Computed values

With r2SCAN on a learned potential's paths, we obtain for Zn migration by the vacancy mechanism in wurtzite ZnO (P63mc) (charge: 2, path: the easiest) an activation energy for migration of 0.94 eV. With DFT (r2SCAN), we obtain for the (100) surface of C15 ScIr2 (Fd-3m) (ending in Sc over 2 Ir) a WF of 3.8 eV. With DFT (r2SCAN), we obtain for Cu at infinite dilution in B2 ScAl (#221) (remark: it replaces Al) a solution energy E_sol at solute saturation of 0.19 eV and a change in volume on solute incorporation of -2.4 Å³ per solute atom. Calculations on the (111) surface of GaTaO4 (C2/m) (ending in O over TaO and Ga, from the bulk band edges) with DFT (r2SCAN) yield an ionization potential (IP) of 7.6 eV. With hybrid DFT (HSE06), we obtain for the orthorhombic Ba₂InAlSe₅(010) surface (#36) (terminated by In over Se, from the bulk band edges) an ionization potential (IP) of 6.2 eV. With DFT (r2SCAN), we obtain for chromium interstitial migration in cubic silicon carbide (SiC) (#216) (3C, charge state +1, unpaired electrons: 5) an energy barrier for three-dimensional migration of 3.04 eV. Calculations on an aluminum-on-hafnium substitution (AlHf) in orthorhombic HfSnO₄ (#65) with r2SCAN with HSE06 band edges (remark: further charges may be stable) yield an acceptor ionization energy (0/-) of 1.06 eV and a trap depth Ec − Et (0/-) of 3.06 eV. With DFT (r2SCAN), we obtain for a (101)-oriented surface of orthorhombic manganese tetraboride (MnB₄) (#58) (terminated by B over B and Mn) an outward displacement of the outermost B atoms relative to the slab centre of -0.10 angstrom.